First-principles data

Cs3W2I9 in R3m; r2SCAN+rVV10; volume 41.1 Å³ per atom